DFT results

Compound & Case & Method & Remark & Result \\
\hline
initially bare Si0.5Ge0.5(100), with buckled dimers (p(2×2)), after adsorbing 6.5 HF per nm² & cell area 1.23 nm² & r2SCAN+rVV10 & a rebuilt layer, which a real surface needn't reach; one random arrangement of the alloy & mean net atomic charge (Bader) before modification, surface Ge that gains 1 added H neighbours -0.01 e; avg. Bader partial charge, surface Ge carrying 1 added H, after modification 0.21 e; mean length of the intact back bonds to Ge, Si before the modification (surface Ge bonded to 1 H of the added atoms) 2.489 Å; mean length of the intact back bonds to Ge, Si after the modification (surface Ge bonded to 1 H of the added atoms) 2.416 Å \\
initially bare wurtzite ZnO(10-10) after replacing 6.0 O per nm² by 2 Br apiece & cell area 1.34 nm² & r2SCAN+rVV10 & - & mean net atomic charge (Bader) before modification, surface Zn that gains 1 added Br neighbours 1.28 e; avg. Bader partial charge, surface Zn carrying 1 added Br, after modification 1.23 e; initial mean bond distance to back-bonded O neighbors, intact bonds, for surface Zn that takes up 1 added Br 1.954 angstrom; post-modification average Zn–O back-bond distance (unbroken bonds) at surface Zn sites with 1 added Br 1.962 angstrom \\
initially bare AlN(10-10), after adsorbing 8.6 H per nm² & 0.93 nm² cell & r2SCAN+rVV10 & - & mean net atomic charge (Bader) before modification, surface N that gains 1 added H neighbours -2.42 e; avg. Bader partial charge, surface N carrying 1 added H, after modification -2.07 e; initial mean bond distance to back-bonded Al neighbors, intact bonds, for surface N that takes up 1 added H 1.804 angstrom; post-modification average N–Al back-bond distance (unbroken bonds) at surface N sites with 1 added H 1.892 angstrom \\
cubic TaN(100) from a bare start, with 2.6 N per nm² substituted, each by 3 Cl & cell area 0.77 nm² & r2SCAN+rVV10 & r2SCAN+rVV10's magnetism here may be an artefact; the starting surface has a lower form & mean net atomic charge (Bader) before modification, surface Ta that gains 1 added Cl neighbours 1.90 e; avg. Bader partial charge, surface Ta carrying 1 added Cl, after modification 1.84 e; initial mean bond distance to back-bonded N neighbors, intact bonds, for surface Ta that takes up 1 added Cl 2.182 angstrom; post-modification average Ta–N back-bond distance (unbroken bonds) at surface Ta sites with 1 added Cl 2.194 angstrom \\
restructured a-SiO2 terminated by free OH after adsorption of 5.5 HCl molecules per nm² & cell area 1.45 nm² & r2SCAN+rVV10 & a rebuilt layer, which a real surface needn't reach; one patch of a glass that a learned potential made & mean net atomic charge (Bader) before modification, surface Si that gains 1 added Cl neighbours 3.34 e; avg. Bader partial charge, surface Si carrying 1 added Cl, after modification 3.30 e; initial mean bond distance to back-bonded O neighbors, intact bonds, for surface Si that takes up 1 added Cl 1.635 angstrom; post-modification average Si–O back-bond distance (unbroken bonds) at surface Si sites with 1 added Cl 1.617 angstrom \\
F-modified alpha-Al2O3(0001) carrying 15.3 bridging F per nm², after each of 2.2 O per nm² was replaced by 2 F & cell area 1.37 nm² & r2SCAN+rVV10 & a rebuilt layer, which a real surface needn't reach & mean net atomic charge (Bader) before modification, surface Al that gains 1 added F neighbours 2.60 e; avg. Bader partial charge, surface Al carrying 1 added F, after modification 2.61 e; average intact back-bond distance to F and O prior to modification, for surface Al subsequently coordinated by 1 added F 1.895 angstrom; post-modification mean length of intact back-bonds to F and O at surface Al sites with 1 added F 1.879 angstrom \\
initially adsorbate-free monoclinic ZrO2(-111) after uptake of 0.8 HCl per nm² & cell area 1.33 nm² & r2SCAN+rVV10 & - & mean net atomic charge (Bader) before modification, surface Zr that gains 1 added Cl neighbours 2.65 e; avg. Bader partial charge, surface Zr carrying 1 added Cl, after modification 2.65 e; initial mean bond distance to back-bonded O neighbors, intact bonds, for surface Zr that takes up 1 added Cl 2.115 angstrom; post-modification average Zr–O back-bond distance (unbroken bonds) at surface Zr sites with 1 added Cl 2.168 angstrom \\
a rearranged form of bare monoclinic HfO2(001), after adsorbing 0.9 HCl per nm² & 1.05 nm² cell & r2SCAN+rVV10 & - & mean net atomic charge (Bader) before modification, surface O that gains 1 added H neighbours -1.29 e; avg. Bader partial charge, surface O carrying 1 added H, after modification -1.30 e; initial mean bond distance to back-bonded Hf neighbors, intact bonds, for surface O that takes up 1 added H 1.980 angstrom; post-modification average O–Hf back-bond distance (unbroken bonds) at surface O sites with 1 added H 2.166 angstrom \\
clean InP(110) surface after uptake of 12.2 H atoms/nm² & cell area 1.47 nm² & r2SCAN+rVV10 & a rebuilt layer, which a real surface needn't reach & average Bader charge before modification on lifted surface P bonded to 3 added H -0.82 e; average Bader charge after modification on lifted surface P bonded to 3 added H 1.62 e; initial mean length of the P–In back bonds that survive modification, for surface P that ends up lifted and bonded to 3 added H 2.509 angstrom; mean intact P–In back-bond length after modification for a raised surface P atom bound to 3 added H 2.712 angstrom \\
Ru(0001) slab with a (2×2) O_hcp adlayer at ¼ ML and 11.9 added F adatoms per nm² & cell area 1.01 nm² & r2SCAN+rVV10 & a rebuilt layer, which a real surface needn't reach & mean net atomic charge (Bader) before modification, surface Ru that gains 1 added F neighbours 0.19 e; avg. Bader partial charge, surface Ru carrying 1 added F, after modification 0.48 e; initial average length of the back bonds to oxygen and ruthenium left intact by the modification, for surface ruthenium that binds 1 of the introduced fluorine atoms 2.619 angstrom; mean bond length of the unbroken Ru–O and Ru–Ru backbonds after surface modification (surface Ru bound to 1 of the added F atoms) 2.613 angstrom \\
hydroxylated cubic bixbyite In2O3(111) (initial bridging OH density 3.4 nm⁻²) at an adsorbed HF coverage of 3.4 nm⁻² & cell area 1.78 nm² & r2SCAN+rVV10 & a rebuilt layer, which a real surface needn't reach & mean net atomic charge (Bader) before modification, surface In that gains 1 added F neighbours 1.93 e; avg. Bader partial charge, surface In carrying 1 added F, after modification 1.99 e; initial mean bond distance to back-bonded O neighbors, intact bonds, for surface In that takes up 1 added F 2.178 angstrom; post-modification average In–O back-bond distance (unbroken bonds) at surface In sites with 1 added F 2.205 angstrom \\
initially bare (100) surface of MgO after replacing 11.4 O per nm² with 2 F each & cell area 1.41 nm² & r2SCAN+rVV10 & a rebuilt layer, which a real surface needn't reach; the slab may be too thin & mean net atomic charge (Bader) before modification, surface Mg that gains 2 added F neighbours 1.74 e; avg. Bader partial charge, surface Mg carrying 2 added F, after modification 1.75 e; initial mean bond distance to back-bonded O neighbors, intact bonds, for surface Mg that takes up 2 added F 2.103 angstrom; post-modification average Mg–O back-bond distance (unbroken bonds) at surface Mg sites with 2 added F 2.087 angstrom \\
Cl-covered Al(111) at a coverage of 14.5 Cl atoms/nm², starting from the clean surface & cell area 0.83 nm² & r2SCAN+rVV10 & a rebuilt layer, which a real surface needn't reach & mean net atomic charge (Bader) before modification, surface Al that gains 1 added Cl neighbours 0.01 e; avg. Bader partial charge, surface Al carrying 1 added Cl, after modification 0.33 e; dbb(Al–Al), mean over intact back bonds, before modification, surface Al bonded to 1 added Cl 2.836 angstrom; mean Al–Al back-bond length after modification, intact back bonds of surface Al bonded to 1 added Cl 2.805 angstrom \\
a rearranged form of amorphous Si3N4 with F and NH, after replacing 5.2 N per nm² by 3 F each & 1.16 nm² cell & r2SCAN+rVV10 & a rebuilt layer, which a real surface needn't reach; one patch of a glass that a learned potential made & mean net atomic charge (Bader) before modification, surface Si that gains 1 added F neighbours 3.21 e; avg. Bader partial charge, surface Si carrying 1 added F, after modification 3.26 e; initial mean bond distance to back-bonded N neighbors, intact bonds, for surface Si that takes up 1 added F 1.740 angstrom; post-modification average Si–N back-bond distance (unbroken bonds) at surface Si sites with 1 added F 1.725 angstrom \\
GaN(0001), with OH on three in four of the top Ga atoms and H2O on the rest, after adsorbing 1.0 HCl per nm² & 1.05 nm² cell & r2SCAN+rVV10 & the polar slab has an unscreened field; the starting surface has a lower form & average Bader charge before modification on lifted surface O bonded to 1 added H -1.25 e; average Bader charge after modification on lifted surface O bonded to 1 added H -1.23 e \\
rearranged hydroxylated hexagonal La2O3(0001) surface with OH groups, after substitution of Cl for 0.8 OH per nm² & cell area 1.20 nm² & r2SCAN+rVV10 & - & mean net atomic charge (Bader) before modification, surface La that gains 1 added Cl neighbours 2.17 e; avg. Bader partial charge, surface La carrying 1 added Cl, after modification 2.14 e; initial mean bond distance to back-bonded O neighbors, intact bonds, for surface La that takes up 1 added Cl 2.511 angstrom; post-modification average La–O back-bond distance (unbroken bonds) at surface La sites with 1 added Cl 2.489 angstrom \\
O-covered Cu(111) at a coverage of 9.1 O atoms/nm², starting from the clean surface & cell area 0.66 nm² & r2SCAN+rVV10 & a rebuilt layer, which a real surface needn't reach & mean net atomic charge (Bader) before modification, surface Cu that gains 1 added O neighbours 0.01 e; avg. Bader partial charge, surface Cu carrying 1 added O, after modification 0.24 e; dbb(Cu–Cu), mean over intact back bonds, before modification, surface Cu bonded to 1 added O 2.514 angstrom; mean Cu–Cu back-bond length after modification, intact back bonds of surface Cu bonded to 1 added O 2.577 angstrom \\
HCl-modified β-Ga2O3(010) (0.7 HCl nm⁻² adsorbed, hydroxylated starting surface with terminal/bridging OH = 5.8/5.8 nm⁻²) & cell area 1.37 nm² & r2SCAN+rVV10 & - & mean net atomic charge (Bader) before modification, surface O that gains 1 added H neighbours -1.26 e; avg. Bader partial charge, surface O carrying 1 added H, after modification -1.21 e \\
germanium (100) surface, initially bare with p(2×2) buckled dimers, with 9.4 × 10¹⁴ H atoms/cm² adsorbed & cell area 1.28 nm² & r2SCAN+rVV10 & a rebuilt layer, which a real surface needn't reach & mean net atomic charge (Bader) before modification, surface Ge that gains 1 added H neighbours 0.07 e; avg. Bader partial charge, surface Ge carrying 1 added H, after modification 0.32 e; dbb(Ge–Ge), mean over intact back bonds, before modification, surface Ge bonded to 1 added H 2.499 angstrom; mean Ge–Ge back-bond length after modification, intact back bonds of surface Ge bonded to 1 added H 2.469 angstrom \\
F/O/Mo(110) (10.7 F nm⁻² adsorbed after ½ ML O in threefold hollows with 2×1 order) & cell area 1.12 nm² & r2SCAN+rVV10 & a rebuilt layer, which a real surface needn't reach & mean net atomic charge (Bader) before modification, surface Mo that gains 1 added F neighbours 0.55 e; avg. Bader partial charge, surface Mo carrying 1 added F, after modification 0.87 e; mean length of the intact back bonds to Mo, O before the modification (surface Mo bonded to 1 F of the added atoms) 2.563 Å; mean length of the intact back bonds to Mo, O after the modification (surface Mo bonded to 1 F of the added atoms) 2.565 Å \\
surface formed by adsorbing 14.2 F per nm² on clean NiSi(010) (Miller indices in the Pnma cell whose shortest axis is b) & cell area 1.13 nm² & r2SCAN+rVV10 & a rebuilt layer, which a real surface needn't reach; the starting surface has a lower form & mean net atomic charge (Bader) before modification, surface Si that gains 1 added F neighbours 0.29 e; avg. Bader partial charge, surface Si carrying 1 added F, after modification 1.23 e; initial average length of the back bonds to nickel and silicon left intact by the modification, for surface silicon that binds 1 of the introduced fluorine atoms 2.366 angstrom; mean bond length of the unbroken Si–Ni and Si–Si backbonds after surface modification (surface Si bound to 1 of the added F atoms) 2.322 angstrom \\
rearranged configuration of the OH-covered amorphous InGaZnO4 surface after exchange of 5.2 OH groups per nm² for Br & cell area 1.16 nm² & r2SCAN+rVV10 & a rebuilt layer, which a real surface needn't reach; one patch of a glass that a learned potential made & mean net atomic charge (Bader) before modification, surface Zn that gains 1 added Br neighbours 1.34 e; avg. Bader partial charge, surface Zn carrying 1 added Br, after modification 1.26 e; initial mean bond distance to back-bonded O neighbors, intact bonds, for surface Zn that takes up 1 added Br 2.008 angstrom; post-modification average Zn–O back-bond distance (unbroken bonds) at surface Zn sites with 1 added Br 1.931 angstrom \\
H-passivated Si(111) (one H per top Si atom) in which 5.2 H/nm² have been swapped for Br & cell area 1.15 nm² & r2SCAN+rVV10 & - & mean net atomic charge (Bader) before modification, surface Si that gains 1 added Br neighbours 0.67 e; avg. Bader partial charge, surface Si carrying 1 added Br, after modification 0.56 e; dbb(Si–Si), mean over intact back bonds, before modification, surface Si bonded to 1 added Br 2.346 angstrom; mean Si–Si back-bond length after modification, intact back bonds of surface Si bonded to 1 added Br 2.347 angstrom \\
initially bare NiAl(110), after adsorbing 13.0 I per nm² & 0.92 nm² cell & r2SCAN+rVV10 & a rebuilt layer, which a real surface needn't reach & mean net atomic charge (Bader) before modification, surface Ni that gains 1 added I neighbours -1.81 e; avg. Bader partial charge, surface Ni carrying 1 added I, after modification -1.55 e; initial mean bond distance to back-bonded Al neighbors, intact bonds, for surface Ni that takes up 1 added I 2.444 angstrom; post-modification average Ni–Al back-bond distance (unbroken bonds) at surface Ni sites with 1 added I 2.439 angstrom \\